crystal, space group, case, functional, result
Br8Na2Pb3, "C2/m, #12", (100) facet, r2SCAN+rVV10, E_vac − E_VBM 7.24 eV
ZrCu6Si2, P4/mmm, -, r2SCAN+rVV10, shear modulus 57 GPa; elastic modulus (E) 152 GPa
CdO2Sr, "P4/mmm, #123", -, DFT-r2SCAN, average volume per atom 15.1 Å3/atom
Mo2Ti2V, "R-3m, #166", (11-20) facet, DFT-PBEsol, surface energy per unit area 2.43 J/m²